According to r2SCAN, the InAlAs₂ (110)/La interface has an interfacial energy of -3.42 J/m². At the r2SCAN level, Ru2Si on Si(110) shows an interfacial energy of -0.158 J/m². At the r2SCAN level, the InP (110)/Na interface shows an interfacial energy of -0.598 J/m². At the r2SCAN level, the Cd₂SeTe (110)/Sr interface shows an interfacial energy of -4.01 J/m². According to r2SCAN, IrSi on Ge(001) has an interfacial energy of 1.12 J/m². According to r2SCAN, the InP (110)/WSi₂ interface has an interfacial energy of 1.64 J/m². At the r2SCAN level, the BP (001)/NiSi interface shows an interfacial energy of 1.29 J/m². At the r2SCAN level, Li on Si(110) shows an interfacial energy of -0.495 J/m². According to r2SCAN, the SiGe (100)/Dy interface has an interfacial energy of -2.26 J/m². According to r2SCAN, the Ge (111)/Ni₃Ge interface has an interfacial energy of 0.782 J/m². At the r2SCAN level, the Si (100)/WSi₂ interface, with Sb segregated at the interface shows an interfacial energy of 1.73 J/m². According to r2SCAN, CoAl on InP(110) has an interfacial energy of 1.44 J/m². According to r2SCAN, the Cd₂SeTe (110)/Ru interface has an interfacial energy of 1.69 J/m². According to r2SCAN, the CdSe (0001)/Pt interface has an interfacial energy of 0.801 J/m². At the r2SCAN level, the Si (110)/ScSi interface shows an interfacial energy of 1.02 J/m². At the r2SCAN level, the Cd₂SeTe (110)/Ga interface shows an interfacial energy of 0.518 J/m².